Calculated properties

Task: estimate the HSE06-D3(BJ)//r²SCAN+rVV10 result for a neutral Bi atom on Si's site in biaxially strained (+3.0%) clean Si(001)-(2×1) (2.51 nm² supercell) (remark: r2SCAN+rVV10 missed its lab check; a bare dimer is flat rather than buckled in some state; includes a rearrangement of the surface; its electronic state is in doubt; on this stretched face a flat dimer may be lower; the reference has a trapped carrier, so it depends on that one's depth).
Answer: segregation energy from the ninth atomic layer to the fourth atomic layer (under a dimer row) (negative if favourable) -0.26 eV